DFT results

IrCo3Ni2 (space group P3m1), (11-20) surface, 5.1 Å film by DFT (LDA) -> D(E) averaged from about 0.2 eV below to about 0.2 eV above EF 1.604 states/eV per atom, spin polarisation near the Fermi level -50.72 %, maximum local spin moment 1.885 Bohr magnetons
RuCoCu4Au3 (space group Imm2, No. 44) by DFT-r2SCAN -> avg. distance from Co to its 12 NNs 2.701 Å
BeZnTe2 (space group Pmc21, No. 26), (010) surface, 14.3 Å film by DFT-r2SCAN -> valence band maximum below the vacuum level 5.3 eV
Sc3NiAu2 (space group P4/mmm) by DFT-r2SCAN -> cell parameter a 3.281 Å, cell length c 10.09 Å